KLiV2Si4O12 (C2/m) by r2SCAN+U => elastic shear modulus 34 GPa, modulus of elasticity 90 GPa